Computed values

r2SCAN ΔSCF on r2SCAN+rVV10 geometries gives a surface Zr atom (bonded to 5 F and 4 O; 2.1 Å below the surface's top heavy atom; one of 3 alike) of ZrO2(-111) (monoclinic, fluorinated, F coverage 18.0 nm⁻²) (remark: its lab check passed, but had no case like this; the surface is metastable, as it has a lower form; its calibration, in a metal, may not carry over; less sure for a transition metal in a compound) a Zr 3d5/2 ionization potential (IP, relative to vacuum, aligned to one experimental line) of 190.34 eV.